Calculated properties

| crystal | symmetry | case | method | theoretical band gap [eV] |
|---|---|---|---|---|
| Fe<sub>3</sub>CoB<sub>4</sub> | No. 6 | +3% uniaxial strain parallel to [010] | RPBE | 0.0 |